Simulation summary

When Cu2Zn3O2(AsO4)2 (P-1) is calculated with r²SCAN+U+rVV10, the net magnetization is 0.00 μB per atom.

We ran r²SCAN+rVV10 on tetragonal ordered In0.2Al0.8Sb (I-4) and found that its bulk elastic modulus is 55 GPa.

When orthorhombic Mn3Fe (100) (Immm) is calculated with r2SCAN, the E_vac − EF is 3.82 eV.

When trigonal TiRu3Be8 (P3m1) (compare: mixture) is calculated with RPBE against the same mixture relaxed again, the RPBE energy relative to the mixture of competing phases is 35 meV per atom.